Compound; Symmetry; Functional; Remark; Result; lab value
interface of Si₁₋ₓGeₓ (x = 0.09375) with Si₁₋ₓGeₓ (x = 0.03125), coherently strained to (110)-oriented Si; -; HSE06 with spin–orbit coupling; -; "electron barrier from the first layer into the second -0.0153 eV; hole barrier from the first layer into the second 0.0711 eV; calculated first layer's gap 1.04 eV; calculated second layer's gap 1.09 eV"; -
vertical PbBi₂Te₄/PtO₂ heterostructure of monolayers; -; r2SCAN+rVV10 with HSE06 band edges; this method failed a lab check: barrier for holes; hole barrier from the lower sheet into the upper -2.36 eV; -
MoO₂(010) [P2₁/c]/Al₂O₃(0001) [R3̄c]; -; r2SCAN+rVV10; this method failed a lab check: work of separation; work of separation 0.683 J/m²; -
Zr₅Te₄(100) [I4/m]/ThNiSn(110) [F4̄3m]; -; r2SCAN+rVV10; this method failed a lab check: work of separation; work of separation 1.05 J/m²; -
B(112̄0) [R3̄m]/ZnSe(110) [F4̄3m] junction; -; r2SCAN+rVV10 with HSE06 band edges; -; "valence offset (film less substrate) 1.20 eV; conduction offset (film less substrate) 0.909 eV"; -
Sc₄SiTe₃; P2/c; r2SCAN+rVV10; -; bulk modulus 69 GPa; -
Pb(100) [Fm3̄m]/CaHCl(001) [P4/nmm]; -; r2SCAN+rVV10; this method failed a lab check: work of separation; work of separation 0.241 J/m²; -
MoTe₂(0001) [P6₃/mmc]/HfO₂(001) [P4₂/nmc] junction, fit 2; -; r2SCAN+rVV10 with HSE06 band edges; -; "valence offset (film less substrate) 3.79 eV; conduction offset (film less substrate) -1.31 eV"; -
HgCdO₂(100) [C2/m]/SnSe₂(0001) [P3̄m1]; -; r2SCAN+rVV10; -; "work of separation 0.439 J/m²; shortest distance across 3.01 Å; interface dipole -0.0323 eV"; -
interface of InAs with InP₁₋ₓSbₓ (x = 0.25), coherently strained to (001)-oriented InAs; -; HSE06 with spin–orbit coupling; -; "electron barrier from the first layer into the second 0.394 eV; hole barrier from the first layer into the second -0.0436 eV; calculated first layer's gap 0.300 eV; calculated second layer's gap 0.650 eV"; -
C2/m Gd3BiO3(100) on Pm-3m PbTiO3(100); -; r2SCAN+rVV10; -; "work of separation 1.72 J/m²; shortest distance across 1.89 Å; interface dipole -0.533 eV"; -
Ni₂Si(001) [Pnma] contact to BaCl₂(100) [Pnma]; -; r2SCAN+rVV10 with HSE06 band edges; this method failed a lab check: a barrier's change between two metals on one substrate; "electron barrier 2.33 eV; hole barrier 3.92 eV"; -
amorphous Al₂O₃ with an Au overlayer; -; r²SCAN; "a learned potential made the glass; this method failed a lab check: effective work function on HfO₂"; effective work function 5.20 eV; -
Rb₂Se(110) [Fm3̄m]/CuGaSe₂(110) [I4̄2d]; -; r2SCAN+rVV10; -; "work of separation 0.707 J/m²; shortest distance across 2.36 Å; interface dipole -2.26 eV"; -
Er3Si5 on GaSb(110); -; r²SCAN; -; interface energy -0.356 J/m²; -
BN(110) [F4̄3m]/LaAlO₃(110) [Pm3̄m], fit 3; -; r2SCAN+rVV10; -; "work of separation 1.67 J/m²; shortest distance across 1.41 Å; interface dipole 2.10 eV"; -
Fm-3m TiN(100) on F-43m BeS(100); -; r2SCAN+rVV10; this method failed a lab check: work of separation; work of separation 1.39 J/m²; -
interface of AlₓGa₁₋ₓSb (x = 0.1875) with InAs, coherently strained to (001)-oriented InAs; -; HSE06 with spin–orbit coupling; -; "electron barrier from the first layer into the second -1.04 eV; hole barrier from the first layer into the second 0.525 eV; calculated first layer's gap 0.810 eV; calculated second layer's gap 0.300 eV"; -
NbN(100) [Fm3̄m]/BaNiF₆(112̄0) [R3̄m]; -; r2SCAN+rVV10; this method failed a lab check: work of separation; work of separation 3.31 J/m²; -
NbO(110) [Pm3̄m]/Cu(110) [Fm3̄m], fit 3; -; r2SCAN+rVV10; -; "work of separation 1.96 J/m²; shortest distance across 1.98 Å; contact potential -1.82 eV"; -
P3121 GeO2(10-10) on P41212 SiO2(101), fit 2; -; r2SCAN+rVV10 with HSE06 band edges; -; "valence offset (film less substrate) -0.0698 eV; conduction offset (film less substrate) -2.19 eV"; -
CdS(101̄0) [P6₃mc]/MoTe₂(0001) [P6₃/mmc] junction; -; r2SCAN+rVV10 with HSE06 band edges; -; "valence offset (film less substrate) -1.16 eV; conduction offset (film less substrate) -0.179 eV"; the interface of MoTe2 with CdS (wurtzite): valence band offset 0.9 eV (MoTe2's edge is the higher, textured CdS(0001) film on MoTe2(0001), photoemission)
SrCN₂(011̄2) [R3̄m]/Ba₂ZnAs₂(010) [Ibam] junction; -; r2SCAN+rVV10 with HSE06 band edges; -; "valence offset (film less substrate) -2.25 eV; conduction offset (film less substrate) 1.04 eV"; -
vertical ZrNBr/TiNBr heterostructure of monolayers; -; r2SCAN+rVV10; -; "binding energy 12.1 meV/Å²; spacing 3.47 Å; interface dipole -0.00193 eV"; -